Task: estimate the SevenNet-0 (machine-learned potential) result for hexagonal ZrHf5N6 in P-6m2.
Answer: volume 12 Å³ per atom

Task: estimate the EAM (force field) result for B2 FeCo (remark: without LO-TO splitting).
Answer: top optical phonon 289 cm⁻¹

Q: What does r2SCAN give for β-V2Zn2O7 (-3.6% uniaxial strain along [100])?
A: The mean electron mass is 1.49 electron masses.

Q: What does r2SCAN give for rock-salt ZrS in Fm-3m?
A: The density of states within about 0.2 eV of the Fermi level is 0.677 states/eV per atom and the mean Fermi velocity is 8.090 10⁵ m/s.